crystal; space group; system; theory; remark; result
monoclinic zirconium oxide; -; chlorine-fluorine pair (Cl_O–Fᵢ), charge -1, spin 1/2, on the O site with 3 Zr at a mean 2.09 Å, about C1 symmetry, nucleus: Zr with 7 O at 2.04 to 2.35 Å and 1 Cl at 3.26 Å, 4.01 Å from the atom with the most spin; HSE06 hybrid DFT; "not checked against measurements; the sign means little, as η is near 1"; "quadrupole coupling eQVzz/h of ⁹¹Zr 28.4 MHz; field-gradient asymmetry η 0.97"
hafnium zirconate; No. 7; strontium-titanium pair (Sr_Hf–Ti_Hf), polar orthorhombic phase, Hf and Zr in alternate (001) planes, charge -1, spin 1/2, about C1 symmetry, nucleus: Zr with 7 O at 2.02 to 2.30 Å, 3.97 Å from the atom with the most spin; HSE06 hybrid DFT; this charge is never the stable one; "quadrupole coupling eQVzz/h of ⁹¹Zr 22.5 MHz; field-gradient asymmetry η 0.49; net spin on the atom (in its Voronoi cell) 0.009 electrons; net s spin on the atom (in its PAW sphere) 0.003 electrons; net p spin on the atom (in its PAW sphere) 0.003 electrons; net d spin on the atom (in its PAW sphere) 0.003 electrons"